DFT results

Compound & Space group & System & Theory & Result \\
\hline
(11$\bar{2}$0)-oriented Cu$_3$Ag$_5$ surface & R3m, No. 160 & 5.6 Å thick film & EAM (force field) & γ$_{surf}$ 1.07 J/m2 \\
Ca3Al2O6 & I4/mmm & (101) surface, 10.8 Å film & HISS & IP 6.35 eV \\
(100)-oriented Pd$_7$Fe$_5$ surface & C2/m, No. 12 & 6.6 Å thick film & DFT (PBEsol) & magnetization M 1.44 μ_B/atom \\
Al$_3$NiCu$_2$ & P4/mmm, No. 123 & - & r2SCAN meta-GGA & density of states within about 0.4 eV of the Fermi energy 0.202 states/eV per atom \\